Q: What does r2SCAN give for ZrTiV2N4 (space group P2/m, no. 10) (-2.4% biaxial strain in the (001) plane) (remark: doubtful)?
A: The D(E) averaged from about 0.2 eV below to about 0.2 eV above E_F is 0.497 states/eV per atom, the strain energy E_s is 19.47 meV atom⁻¹ and the avg. in-plane stress (+ = tension) is -13.46 GPa.

Task: estimate the WC result for Ag2Nb2O3Se3 (space group R3, no. 146).
Answer: D(E) averaged from about 0.2 eV below to about 0.2 eV above E_F 0.522 states/eV per atom

Task: estimate the PBEsol result for D1a WNi4.
Answer: D(E) averaged from about 0.2 eV below to about 0.2 eV above E_F 0.906 states/eV per atom

Task: estimate the r2SCAN result for Ti3IrSi4 (space group Pm, no. 6) (+1% biaxial strain in the (001) plane, other dimensions held).
Answer: D(E) averaged from about 0.2 eV below to about 0.2 eV above E_F 0.487 states/eV per atom, strain energy E_s 3.232 meV atom⁻¹ and avg. in-plane stress (+ = tension) 3.884 GPa

Task: estimate the PBEsol result for NbMoS2Se2 (space group P3m1, no. 156).
Answer: D(E) averaged from about 0.2 eV below to about 0.2 eV above E_F 0.471 states/eV per atom

Q: What does PBE give for WC-type NbN (space group P-6m2)?
A: The D(E) averaged from about 0.2 eV below to about 0.2 eV above E_F is 0.116 states/eV per atom.

Task: estimate the r2SCAN result for D023-ZrGa3.
Answer: D(E) averaged from about 0.2 eV below to about 0.2 eV above E_F 0.218 states/eV per atom

Q: What does LDA give for a freestanding sheet of WReSe4?
A: The D(E) averaged from about 0.2 eV below to about 0.2 eV above E_F is 0.338 states/eV per atom.